Task: estimate the r²SCAN result for Sc2PtP (scandium platinum phosphide) (Amm2).
Answer: L* 74, redness (a*) -1, CIELAB b* -4 and chroma in the CIE L*a*b* colour space 4

Task: estimate the r²SCAN result for the Ca-Mg-Sn compound CaMg5Sn2 (Immm).
Answer: L* 82, redness (a*) 0.00, CIELAB b* -3 and chroma in the CIE L*a*b* colour space 3

Q: What does r²SCAN give for the Fe-Pd-Cu compound FePd4Cu5 (P4/mmm)?
A: The L* is 83, the redness (a*) is -2, the CIELAB b* is 2 and the chroma in the CIE L*a*b* colour space is 3.

Task: estimate the r²SCAN result for SrPt3Rh4O12 (strontium platinum rhodium oxide) (Im-3).
Answer: L* 66, redness (a*) -9, CIELAB b* -1 and chroma in the CIE L*a*b* colour space 9

Task: estimate the r²SCAN result for the Sc-Pt-Bi compound ScPtBi (F-43m).
Answer: L* 76, redness (a*) 2, CIELAB b* -3 and chroma in the CIE L*a*b* colour space 3

Q: What does r²SCAN give for YMgAg4 (C2/m)?
A: The L* is 79, the redness (a*) is 3, the CIELAB b* is 4 and the chroma in the CIE L*a*b* colour space is 5.

Q: What does r²SCAN give for PrCo4B (praseodymium cobalt boride) (P6/mmm)?
A: The L* is 80, the redness (a*) is 0.00, the CIELAB b* is 3 and the chroma in the CIE L*a*b* colour space is 3.

Task: estimate the r²SCAN result for Sc2TaAl9 (P4/mmm).
Answer: L* 78, redness (a*) 1, CIELAB b* 1 and chroma in the CIE L*a*b* colour space 1

Task: estimate the r²SCAN result for the Rh-Cu compound Rh4Cu5 (I4/mmm).
Answer: L* 87, redness (a*) -1, CIELAB b* 5 and chroma in the CIE L*a*b* colour space 5

Task: estimate the r²SCAN result for MgAg9In2 (P4/mmm).
Answer: L* 92, redness (a*) 0.00, CIELAB b* 17 and chroma in the CIE L*a*b* colour space 17

Q: What does r²SCAN give for CaYCo4P4 (calcium yttrium cobalt phosphide) (P4/mmm)?
A: The L* is 73, the redness (a*) is 0.00, the CIELAB b* is 5 and the chroma in the CIE L*a*b* colour space is 5.

Q: What does r²SCAN give for ThCr2Si2-type Co2ScSi2?
A: The L* is 71, the redness (a*) is 8, the CIELAB b* is 2 and the chroma in the CIE L*a*b* colour space is 8.

Task: estimate the r²SCAN result for the Ta-Mo-Au compound Ta2MoAu (P4/mmm).
Answer: L* 78, redness (a*) -3, CIELAB b* 1 and chroma in the CIE L*a*b* colour space 3

Q: What does r²SCAN give for the Sr-Au-Zn compound Sr3Au3Zn8 (C2/m)?
A: The L* is 85, the redness (a*) is 2, the CIELAB b* is 3 and the chroma in the CIE L*a*b* colour space is 4.

Task: estimate the r²SCAN result for the Pd-Pt-Zn compound Pd5PtZn4 (P4/mmm).
Answer: L* 81, redness (a*) 1, CIELAB b* 7 and chroma in the CIE L*a*b* colour space 7

Q: What does r²SCAN give for the Ti-Rh compound Ti2Rh (Cmcm)?
A: The L* is 79, the redness (a*) is 3, the CIELAB b* is 6 and the chroma in the CIE L*a*b* colour space is 7.

Task: estimate the r²SCAN result for the La-Ag-Al compound La4AgAl3 (P4/mmm).
Answer: L* 82, redness (a*) 2, CIELAB b* -3 and chroma in the CIE L*a*b* colour space 3

Task: estimate the r²SCAN result for Zr3C2As (P63/mmc).
Answer: L* 76, redness (a*) 5, CIELAB b* 9 and chroma in the CIE L*a*b* colour space 10

Q: What does r²SCAN give for SrAg2Ge2 (I4/mmm)?
A: The L* is 68, the redness (a*) is -3, the CIELAB b* is -7 and the chroma in the CIE L*a*b* colour space is 7.

Task: estimate the r²SCAN result for the Sc-Hf-Pd compound Sc2HfPd (P4/mmm).
Answer: L* 78, redness (a*) 6, CIELAB b* 3 and chroma in the CIE L*a*b* colour space 7

Q: What does r²SCAN give for Ni2CuB (nickel copper boride) (C2/m)?
A: The L* is 82, the redness (a*) is 0.00, the CIELAB b* is 9 and the chroma in the CIE L*a*b* colour space is 9.

Q: What does r²SCAN give for the Sr-La-Pd compound SrLaPd4 (F-43m)?
A: The L* is 77, the redness (a*) is 6, the CIELAB b* is 7 and the chroma in the CIE L*a*b* colour space is 9.

Q: What does r²SCAN give for the Mg-Ag-Al compound Mg3Ag2Al4 (C2/m)?
A: The L* is 88, the redness (a*) is 1, the CIELAB b* is -3 and the chroma in the CIE L*a*b* colour space is 3.

Task: estimate the r²SCAN result for Rh3P2 (P-4m2).
Answer: L* 76, redness (a*) 0.00, CIELAB b* -3 and chroma in the CIE L*a*b* colour space 3

Q: What does r²SCAN give for the Sr-Pd-In compound SrPd4In8 (I4/mmm)?
A: The L* is 84, the redness (a*) is -1, the CIELAB b* is 5 and the chroma in the CIE L*a*b* colour space is 5.

Q: What does r²SCAN give for the Ba-Cu-Au compound BaCu2Au9 (I41/amd)?
A: The L* is 81, the redness (a*) is 5, the CIELAB b* is 13 and the chroma in the CIE L*a*b* colour space is 14.

Q: What does r²SCAN give for ScPd6Bi (P4/mmm)?
A: The L* is 81, the redness (a*) is -1, the CIELAB b* is -2 and the chroma in the CIE L*a*b* colour space is 2.

Q: What does r²SCAN give for Sr2NiPdP2 (strontium nickel palladium phosphide) (P-6m2)?
A: The L* is 73, the redness (a*) is 2, the CIELAB b* is 3 and the chroma in the CIE L*a*b* colour space is 4.

Q: What does r²SCAN give for Zr6PdAl2 (P-62m)?
A: The L* is 80, the redness (a*) is 0.00, the CIELAB b* is -1 and the chroma in the CIE L*a*b* colour space is 1.

Task: estimate the r²SCAN result for CaCd2In (Cmcm).
Answer: L* 85, redness (a*) -1, CIELAB b* -1 and chroma in the CIE L*a*b* colour space 2

Q: What does r2SCAN+rVV10 give for Rb2K3BaBr6 (rubidium potassium barium bromide) (C2/m)?
A: The L* is 22, the redness (a*) is 4, the CIELAB b* is -3 and the chroma in the CIE L*a*b* colour space is 5.

Task: estimate the r²SCAN result for antiperovskite InY3C.
Answer: L* 72, redness (a*) 4, CIELAB b* -8 and chroma in the CIE L*a*b* colour space 9